Computed values

The (11-20) surface plane of LaNi₂In in P6₃/mmc, No. 194 (11.0 Å thick film) was studied in DFT-PBEsol, where its average DOS within approximately ±0.2 eV of the Fermi level equals 0.700 states/eV per atom. Within MS-B86bl, Ti6Ga2P in P-62m is found to have an average DOS within approximately ±0.4 eV of the Fermi level of 0.904 states/eV per atom. A neutral N interstitial in SrPdRhGe2 in P4/nmm (30-atom cell) was studied in r²SCAN+SOC, where its average DOS within approximately ±0.4 eV of the Fermi level equals 0.368 states/eV per atom. A sheet of antimony(III) sulfide in P2₁/m, No. 11 (3 layers thick) was studied in rVV10, where its ionization potential equals 5.30 eV. Within HISS, a neutral S vacancy in Zr6MnS2 in P31m (27-atom cell) (remark: doubtful) is found to have a net μ_spin per cell of 7.279 μ_B. The (110) surface plane of ThRhSb in F-43m, No. 216 (7.0 Å thick film) was studied in DFT-HSE06, where its theoretical minimum direct band gap equals 0.304 eV. Within DFT-HSE06, S_O in NaGaGeO₄ in I-4, No. 82 (1 of 20 replaced) is found to have an a of 5.132 Å, a length of lattice vector c of 7.916 Å, an average distance from the impurity site to the 2 nearest atoms of 2.222 Å and a lattice volume change on a per-atom basis of 2.488 %. P_S (site 1 of 4) in Bi₃InS₆ in Cmc2₁, No. 36 (1 of 24 replaced) was studied in DFT-HSE06, where its theoretical maximum gap around the Fermi energy equals 0.953 eV, its theoretical E_gap (HOMO-LUMO) equals 0.927 eV, its net μ_spin per cell equals 1 μ_B and its max. atomic spin moment m_s equals 0.445 μ_B. Within DFT-r2SCAN, neutral Sn_Au in NiAuSn₄ in P4/mmm, No. 123 (calculated in a cell of 24 atoms) is found to have an average outward relaxation of the first-neighbor shell around the defect of 0.113 Å and a max. displacement of host atoms of 0.116 Å. Within DFT-r2SCAN, CaAuSb in P6₃mc, No. 186 is found to have an a of 4.649 Å, a length of lattice vector c of 8.101 Å, a density of 7.860 g/cc, a nearest-neighbor distance averaged over all atoms of 2.878 Å and a shortest interatomic contact of 2.716 Å. Neutral V_Al in Sc₂CuAl in P4/mmm, No. 123 (calculated in a cell of 32 atoms) was studied in HSE12s, where its average DOS within approximately ±0.4 eV of the Fermi level equals 0.561 states/eV per atom. Within DFT-PBEsol, the (10-10) surface plane of Zr₂V₃Pt in P6₃/mmc, No. 194 (13.2 Å thick film) is found to have a surface energy per unit area of 2.56 J/m^2. Within DFT-HSE06, the (001) surface plane of Ba₄Bi₂S in C2/m, No. 12 (8.4 Å thick film) is found to have an ionization potential of 3.15 eV. Within DFT-r2SCAN, Rh2AlGaGe in Cm is found to have a theoretical electronic band gap of 0.00 eV. Within DFT (LDA), CsNaCuP in P2₁/m, No. 11 is found to have a m_e* of 0.21 m_0. Within optPBE-vdW, Ru₂Ni₆InSi₁₅ in Cm, No. 8 is found to have an average DOS within approximately ±0.4 eV of the Fermi level of 0.268 states/eV per atom. Al₃B₃N₃SbP₂ in P31m, No. 157 was studied in DFT-HSE06 (remark: doubtful: it includes the strain energy of another functional's geometry), where its formation energy equals -0.64 eV/atom. Within DFT-PBEsol, GdBiO₃ in Cm, No. 8 is found to have a max. atomic spin moment m_s of 6.777 μ_B. Within DFT-PBEsol, Hg₄SeTe₃ in Pmn2₁, No. 31 is found to have a theoretical E_gap (HOMO-LUMO) of 0.000 eV. Within PBEsol+DMFT, Pb_Ga in L21 MnRu₂Ga (1 of 8 replaced) (remark: not the ground state) is found to have a largest screened d-shell local moment in the paramagnetic phase of 3.013 μ_B and a largest equal-time local magnetic moment of any d shell of 3.304 μ_B. Within DFT-r2SCAN, neutral P_Ga (site 1 of 4) in Ga₆PAs₅ in R3, No. 146 (calculated in a cell of 24 atoms) is found to have a theoretical maximum gap around the Fermi energy of 0.253 eV and a theoretical E_gap (HOMO-LUMO) of 0.027 eV. Within SOGGA, Mn₄AlZn₃ in I4/mmm, No. 139 (remark: doubtful: it includes the strain energy of another functional's geometry) is found to have a mixing enthalpy with respect to P4/mmm MnAl and P4/mmm MnZn of -16.99 meV/atom. Within DFT-PBEsol, a vanadium substitutional on Mn (site 1 of 2) in YScMn₂CSi₂ in Cm, No. 8 (1 of 8 replaced) is found to have a substitutional energy of 0.21 eV. Within DFT-r2SCAN, a neutral Ga vacancy (site 1 of 3) in Ga3NAsSb in Cm (36-atom cell) is found to have an average DOS within approximately ±0.4 eV of the Fermi level of 0.167 states/eV per atom. A (10-10) film of RhPdAs (~11 Å thick, indexed on the ordered crystal's axes, outermost Pd replaced by Cu) was studied in DFT-HSE06, where its theoretical electronic band gap equals 0.00 eV. Within HISS+SOC, a sheet of PbGeI₄ in C2/m, No. 12 (4 layers thick) is found to have an EA of 4.08 eV. Au₃Cu₂ in I4/mmm, No. 139 was studied in DFT-HSE06, where its theoretical electronic band gap equals 0.00 eV. Within optB88-vdW, Pb_Nb in niobium subcarbide in P-3m1, No. 164 (1 of 18 replaced) is found to have an average DOS within approximately ±0.4 eV of the Fermi level of 0.460 states/eV per atom. KFeSSe in P2, No. 3 was studied in DFT-r2SCAN, where its a equals 5.539 Å, its b equals 11.58 Å and its length of lattice vector c equals 7.174 Å. The (100) surface plane of Cs₂MoOF₅ in I4mm, No. 107 (6.4 Å thick film) was studied in DFT-PBEsol, where its EA equals 3.11 eV. The (100) surface of InGaNSb in Pmn21 (7.6 Å film) was studied in DFT-HSE06 (remark: doubtful: it includes the strain energy of another functional's geometry), where its surface energy per unit area equals 0.25 J/m^2. PdNi₄In in F-43m, No. 216 was studied in BEEF-vdW, where its average DOS within approximately ±0.4 eV of the Fermi level equals 1.158 states/eV per atom.